Simulation summary

* Si3Ge:Sb (P-4m2, [Sb] = 1.9×10²⁰ cm⁻³, 0.521% of Si sites), ordered alloy, periodic array of neutral dopants, site beside 2 Si and 2 Ge, at the undoped r2SCAN lattice, site symmetry mm2, no spin-orbit coupling: LAK on r2SCAN geometries (remark: the same calculation in HSE06 missed its lab check; another form is close in energy, and other methods may prefer it; the sampled k-points may miss some valleys) EF − EV 1.115 eV, electron conductivity effective mass 0.447 m₀, unscreened plasma frequency 0.762 eV
* monoclinic hafnium oxide, In(Hf)–N(O) complex, charge +1, spin 1/2, on the O site with 3 Hf at a mean 2.08 Å, about C1 symmetry, nucleus: Hf with 7 O at 2.03 to 2.24 Å, 3.08 Å from the atom with the most spin: DD-PBE0 on HSE06 geometries (remark: the isotropic part lacks core polarization) ¹⁷⁷Hf isotropic hyperfine parameter a_iso 25.7 MHz, ¹⁷⁷Hf dipolar HFC A_dip (A∥ = A_iso + 2A_dip) 2.66 MHz
* single Al atom adsorbed at a close-packed step of Au(100): PBEsol (remark: the same calculation in r2SCAN+rVV10 missed its lab check on metal adatoms) energy change on adsorbing a free atom at the step's foot (negative if bound) -4.728 eV
* alpha-cristobalite SiO2 (101) surface, single silanol coverage 4.9 /nm², reaction O-VOCl2* + H → O-VOCl* + HCl (ligand's removal by a hydrogen atom; following O-H* + VOCl3 → O-VOCl2* + HCl; the grafted V is bonded to one O of the surface), 1.63 nm² cell: rev-vdW-DF2//r2SCAN+rVV10 (remark: not checked against measurements) reactant adsorption energy (negative if bound) -0.04 eV, energy of the separated products relative to the separated reactants -1.25 eV, energy of the adsorbed products relative to the separated reactants, before desorption -1.56 eV, energy cost of desorbing the gaseous product from the surface 0.31 eV
* potassium- and Ta-codoped perovskite CaTiO3 (1 K for Ca, 1 Ta for Ti, 8 f.u.), one quasi-random cell, stress-free: r2SCAN+rVV10 (remark: not checked against measurements; the perovskite cell's tilts and polarity may come from its cation order) E − 0.875 E(perovskite CaTiO3) − 0.125 E(perovskite KTaO3) 84.7 meV per formula unit
* substitutional indium (In_Al) near the interface in an amorphous Al2O3-on-InGa3Zn2O8 stack, both layers amorphous, 5.2 Å into the amorphous Al2O3 from interface 1, at a site bonded to 6 O: r2SCAN (remark: one site in one model; one charge is only metastable; the same calculation in HSE06 missed its lab check) thermodynamic charge-state transition energy (+1/0) measured from the valence band top of amorphous InGa3Zn2O8 0.29 eV
* reaction Ir(C2H4)2(acac)* + O* → Ir(CH3C(O)CC(CH3)O)(C2H4)2* + OH* on Ir(211) precovered with 7.7 O per nm², 1.82 nm² cell, acac: acetylacetonate: RPBE//rev-vdW-DF2 (remark: the barrier may be too high, as the path starts above the reactants' lowest state; the clean surface's cell may differ in width; it binds differently on the clean surface) transition-state energy relative to that on the clean surface, both referenced to the gas phase 4.10 eV
* AlSb (F-43m) at 6.25% C occupancy of the Sb site (1.1×10²¹ C atoms per cm³), periodic array of neutral dopants, at the undoped r2SCAN+rVV10 lattice, no spin-orbit coupling: TASK on r2SCAN geometries (remark: the same calculation in HSE06 missed its lab check) hole Drude effective mass 0.439 m₀, unscreened plasma frequency 1.83 eV
* β-Si3N4(0001) with 6.0 F and 6.0 NH per nm², reaction Si* + F* + CH3SH(g) → Si(SCH3)* + HF(g) at a top Si atom (originally bonded to 3 N and 1 F), 1.50 nm² cell: HSE06-D3(BJ)//r2SCAN+rVV10 (remark: not checked against measurements) reaction energy for uptake of the ligand 0.73 eV
* individual Mo adatom at the Zr(0001) B-step with triangular microfacets: PBEsol (remark: the same calculation in r2SCAN+rVV10 missed its lab check on metal adatoms; one such structure, met by chance) adsorption energy of the atom from vacuum, after it has incorporated into or reconstructed the surface -6.867 eV
* the reaction Ti(N(CH3)2)4(g) + 4 SiH2I2(g) → TiSi2(s) + 2 SiI4(g) + 2 HN(CH3)2(g) + 2 CH3NCH2(g) + 4 H2(g): ωB97M-V with measured sublimation enthalpies and rev-vdW-DF2's formation energy of the solid (remark: this method missed its lab check) ΔrH(298 K) 1.31 eV
* the reaction H2* → 2 H* on Ru(0001) precovered with 5.9 C2H5 per nm², 1.02 nm² cell: harmonic transition-state theory on rev-vdW-DF2 (remark: this method missed its lab check on clean surfaces' barriers; no saddle, as the path falls straight to the products) log10 of the site-normalized backward rate constant in s⁻¹ at unit coverages, 300 °C 5.1
* transition state for diffusion of N into the Mo/Si-terminated tetragonal MoSi2(110) surface, the most weakly bound atom of an adsorbed layer of 5.6 N atoms/nm² (3 per cell), with the others left on the surface, between its most stable site up to 2.15 Å deep and that 2.15 to 4.3 Å deep: rev-vdW-DF2 height of N relative to the top atomic plane of the clean surface -1.96 angstrom, nearest N–Si separation 1.71 angstrom, nearest N–Mo separation 2.19 angstrom, distance between N and its nearest N neighbour in the adsorbed layer 3.07 angstrom, q_Bader(N) -1.92 e
* A-type lanthanum oxide, Co(La) defect: r2SCAN with HSE06 band edges (remark: this method missed its lab check on levels) ZPL position for electron capture by a center of charge 0 2.86 eV, structural relaxation energy after a defect of charge 0 captures an electron 1.04 eV, mean phonon energy of the q → q − 1 electron-capture transition with q = 0 64 meV, lower-bound estimate of the Huang–Rhys parameter S for electron trapping in charge state 0 16.1, classical barrier for electron capture by multiphonon emission at a center of charge 0 0.80 eV, PL FWHM (300 K, electron capture, initial charge 0) 0.66 eV
* rock-salt lead selenide (Fm-3m), Ti(i) defect: DD-RSH-CAM (remark: this charge state isn't settled) nearest-neighbour Ti–Se distance, charge state +3 2.52 angstrom, nearest-neighbour Ti–Se distance, charge state +2 2.65 angstrom
* diniobium nitride (P-31m), Cl(i) defect, most stable site, Cl taken from Cl2 gas: RPBE on rescaled r2SCAN geometries (remark: not checked against measurements; the lowest interstitial has a host atom off its site, which may take a high barrier to reach; in the undisturbed crystal it would dissolve less, bind to vacancies more strongly and perhaps move faster) heat of solution without zero-point correction 4.17 eV, solution energy E_sol with r²SCAN ZPE 4.22 eV
* H-saturated Ge(100)-(2×1) dimer surface, one H per dimer atom, reaction Ge-H* + MgCp2 → Ge-C5H5* + MgH(C5H5) (ligand's swap with surface hydrogen), 1.28 nm² cell: HSE06-D3(BJ)//r2SCAN+rVV10 (remark: not checked against measurements) reactant adsorption energy (negative if bound) -0.66 eV, energy of the separated products relative to the separated reactants 1.17 eV, reaction energy from separated reactants to separated products, best site found 1.09 eV, energy of the adsorbed products relative to the separated reactants, before desorption 0.57 eV, energy cost of desorbing the gaseous product from the surface 0.59 eV
* reaction Ni(iPr-dad)2* → Ni(CH3CH(CH3)NCHCHNC(CH3)CH3)(iPr-dad)* + H* on Al/Ni-terminated NiAl(110) precovered with 8.5 H per nm², 1.64 nm² cell, iPr-dad: 1,4-diisopropyl-1,4-diazabutadiene: rev-vdW-DF2 (remark: this method missed its lab check on clean surfaces' barriers; any barrier to entering the layer is left out) saddle-point energy with respect to the gaseous reactant -0.16 eV
* Si(110), with one H on each top Si atom, etch step Br2(g) → Br (on a further Si) + Br (on the site's own Si), with the surface's Si-Si parted, and Si-H formed (the first reaction of Br2 near the Si-H end group's bond of (*Si)(*SiH)2SiH), 1.25 nm² cell: r2SCAN+rVV10 (remark: not checked against measurements) E_ads of the reactant (negative if bound) -0.29 eV, product energy minus the sum of the isolated reactant energies -0.56 eV
* Mo/o-ZrO2/Mo stack in short circuit ((001)-oriented Pca2_1 film, (110)-oriented metal), 8 cation planes thick, bcc Mo strained to fit the film, abrupt single-domain model, polarization counted from cubic fluorite, with 1 O added for each outermost cation at its top interface, at the top electrode: r2SCAN+rVV10 (remark: this method missed its lab check; includes any change in the interface's bonding) change in the interfacial barrier EC − EF on ferroelectric switching (P away from minus toward the electrode) 0.28 eV, λ_eff of the electrode/film interface 0.024 angstrom
* Al(CH3)3 on the Al-terminated (110) surface of D0₂₃ ZrAl3: detailed balance with unit sticking on r2SCAN+rVV10//rev-vdW-DF2 (remark: the same calculation in rev-vdW-DF2 missed its lab check on binding energies; some starts fell apart, so it may be short-lived) log10(k_des/s⁻¹) at 200 °C 3.6, log10(k_des/s⁻¹) at 300 °C 6.1, log10(k_des/s⁻¹) at 400 °C 7.8
* Hf/o-Hf0.5Zr0.5O2/Hf stack in short circuit ((001)-oriented Pca2_1 film, (0001)-oriented metal), 8 cation planes thick, ordered alloy, hcp Hf strained to fit the film, abrupt single-domain model, polarization counted from cubic fluorite, polarized from bottom to top, with one O moved from the film's outermost layer into the electrode at the top interface, one per 79 Å², neutral cell: PBEsol with a finer k-mesh on r2SCAN+rVV10 geometries (remark: the same calculation in r2SCAN+rVV10 missed its lab check; the electrode is strained by up to 5.1%) energy with that O displaced into the electrode, relative to leaving it in place -0.53 eV
* gas-phase abstraction ScCp2Cl + GeH3 → ScCp2 + GeH3Cl: collision-limit rate theory on PBE0-D3(BJ)//ωB97X-D3(BJ) (remark: not checked against measurements; no saddle was found, and the real rate may be far lower) upper limit to log₁₀ k at 100 °C (high-pressure limit, k in cm³ molecule⁻¹ s⁻¹) -19.6, upper limit to log₁₀ k at 200 °C (high-pressure limit, k in cm³ molecule⁻¹ s⁻¹) -17.5, upper limit to log₁₀ k at 300 °C (high-pressure limit, k in cm³ molecule⁻¹ s⁻¹) -16.1, upper limit to log₁₀ k at 400 °C (high-pressure limit, k in cm³ molecule⁻¹ s⁻¹) -15.1
* gas-phase dissociative electron attachment e⁻ + Ti(vinyl)(NMe2)3 → Ti(NMe2)3 + C2H3⁻: B2GP-PLYP-D3(BJ)//ωB97X-D3(BJ) (remark: not checked against measurements) Eth (thermochemical, 0 K) 2.79 eV
* As segregated at the Σ5 (210)[001] symmetric tilt grain boundary in bcc Mo, one solute atom per 0.89 nm²: PBEsol (remark: only its sign in r2SCAN was checked against measurements) Rice-Wang ΔW_sep per solute, most favorable free-surface site on either side of the fracture (< 0 embrittling) -1.75 eV
* amorphous SiO2 with one OH group to six Si (modelled as Si36O75H6), reaction Si-O + H2S → Si-SH + H-O of one molecule with one Si-O bond, at one 1.61 Å bond picked for a low transition state, with the attacked Si bonded to 4 O, and the leaving O to 2 Si at an angle of 140° to the bond, with the molecule beside it, before it reacts: r2SCAN+rVV10 (remark: the glass is a bond-switching model) distance between the attacked Si and the leaving O 1.61 angstrom, distance from the molecule-derived S to the attacked Si site 3.61 angstrom, interatomic distance between the reacting molecule's S and the migrating H 1.34 angstrom, distance between the leaving O and the transferred H 2.97 angstrom
* α-alumina (R-3c), Y(Al)–Vac(O) complex, charge -1, spin 1/2, about C1 symmetry, nucleus: Y with 7 O at 2.12 to 2.99 Å, part of the defect and with the most spin: HSE06 net spin within the atom's Voronoi cell 0.363 electrons, Ns↑ − Ns↓ in the atom's PAW sphere 0.007 electrons, spin-up minus spin-down p occupation in the atom's PAW sphere 0.073 electrons, d-orbital spin population in the atom's PAW sphere 0.352 electrons, f component of the site's PAW-sphere spin magnetisation 0.011 electrons
* AlN(0001) with 0.75 F per top-layer Al atom, surface Al atom (bonded to F and 3 N; 1.7 Å below the adsorbate-free surface's top heavy atom; one of 2 alike) beside intact adsorbed WF6, coverage 1.00 per nm²: r2SCAN+rVV10 (remark: the slab has an unscreened polarization field; a bond of the surface opens) bonded Al–F distance 1.65 angstrom, length of the shortest aluminum–nitrogen bond 1.91 angstrom, maximum bond distance r_max(Al–N) 1.92 angstrom
* amorphous In-Ga oxide (In:Ga = 1:5), Ga atom (with a share of the trapped electrons; neighbours O at 1.94, 2.00, 2.01 and 2.20 Å; nearest metal Ga at 2.54 Å; 3.38 Å from the defect) at interstitial H (charge -1; as a hydroxyl; nearest metals Ga at 2.4 Å, Ga at 2.5 Å, Ga at 2.5 Å, Ga at 2.7 Å and Ga at 2.8 Å): HSE06 on r2SCAN geometries (remark: such values missed their lab check; a learned potential made the glass; metals trap two of the electrons, and in HSE06 such forms are almost never as stable as charge +1) nuclear quadrupole coupling constant C_Q of ⁷¹Ga -14.6 MHz, quadrupole asymmetry parameter η 0.13
* the aqueous cleavage of the Si-O bond of Si(OH)3-OSO2OH (a cluster model of SiO2 in sulfuric acid) by OH⁻ with N(CH3)4⁺, 3 further explicit waters, etchant at 1 mol/L, its parts already together, associative path: ωB97M-V/SMD//B3LYP-D4 (remark: this method missed its lab check; rough, as its top isn't a saddle) gas-phase electronic energy term in the Gibbs free energy barrier ΔG‡ at 25 °C 144.4 kJ/mol, continuum solvation component of the Gibbs free energy barrier at 25 °C -115.9 kJ/mol, ZPE contribution to ΔG‡ at 25 °C 6.4 kJ/mol, thermal enthalpy contribution to ΔG‡ at 25 °C -8.0 kJ/mol, −TΔS‡ at 25 °C 16.0 kJ/mol
* gas-phase formation of W(CH3)5Br and CH4 from W(CH3)6 and HBr by protonolysis: transition-state theory with Eckart tunneling on ωB97M-V//ωB97X-D3(BJ) (remark: this method missed its lab check on rates) log10 of the reaction efficiency k/k_coll at 100 °C in the high-pressure limit -9.8, log10 of the reaction efficiency k/k_coll at 200 °C in the high-pressure limit -8.8, log10 of the reaction efficiency k/k_coll at 300 °C in the high-pressure limit -8.1, log10 of the reaction efficiency k/k_coll at 400 °C in the high-pressure limit -7.6
* non-crystalline In–Ga–Zn oxide with [In]:[Ga]:[Zn] = 3:2:1, Zn atom (neighbours O at 1.87, 1.89 and 2.01 Å; nearest metal Zn at 3.18 Å; 2.47 Å from the defect) at an O vacancy (charge +2; the missing O was bonded to 1 In, 1 Ga and 2 Zn; nearest metals Ga at 2.3 Å, Zn at 2.3 Å, Zn at 2.5 Å, In at 2.6 Å and Zn at 3.1 Å): r2SCAN (remark: not checked against measurements; a learned potential made the glass; without the cell's charged background, about 0.2 eV higher per unit of positive charge; with the core hole its sign may differ) initial-state contribution to the Zn 1s binding energy shift from the average over Zn atoms in the defect-free film 0.90 eV, initial-state ΔBE(Zn 1s) vs. the same atom without the defect 0.99 eV